Computed values

## α-alumina (#167), Ca_Al-Si_Al associate, charge +2, spin 1, about C1 symmetry, nucleus: O with 3 Al at 1.86 to 1.93 Å and 1 Ca at 2.14 Å, 2.15 Å from the atom with the most spin
HSE06 results
p-orbital spin population in the atom's PAW sphere: 0.327 electrons

## HfO2 (Pca21), Sc on Hf's site next to a vacancy of O, charge +2, spin 1/2, on the O site with 3 Hf at a mean 2.10 Å, about C1 symmetry, nucleus: O with 4 Hf at 2.14 to 2.21 Å, 2.69 Å from the atom with the most spin
HSE06 results
remark: the electron may be partly the host's own
p-orbital spin population in the atom's PAW sphere: 0.019 electrons

## α-quartz silica, Hf_Si-S_O associate, charge +3, spin 1/2, about C1 symmetry, nucleus: O with 2 Si at 1.59 to 1.64 Å, 3.01 Å from the atom with the most spin
HSE06 results
p-orbital spin population in the atom's PAW sphere: 0.007 electrons

## aluminum nitride, Pd_Al, charge -2, spin 1/2, about Cs symmetry, nucleus: N with 3 Al at 1.79 to 1.82 Å and 1 Pd at 2.20 Å, 2.2 Å from the atom with the most spin, mean of 2 alike
HSE06 results
p-orbital spin population in the atom's PAW sphere: 0.029 electrons